Calculated properties

Within DD-RSH-CAM, Fe on Al's site in InAlP2 (P-4m2) is found to have a shortest Fe–P separation, defect charge 0 of 2.41 angstrom, an off-center distance of the Fe dopant, charge state 0 of 0.01 angstrom, a shortest Fe–P separation, defect charge -1 of 2.46 angstrom and an off-center distance of the Fe dopant, charge state -1 of 0.00 angstrom.